First-principles data

compound, space group, functional, remark, energy of mixing from ZrTiSe4 and ZrTiS4 in the P2/m structure [meV/atom]
ordered Zr0.5Ti0.5Se1.25S0.75, Cm, SOGGA11, doubtful: it includes the strain energy of another functional's geometry, -11.59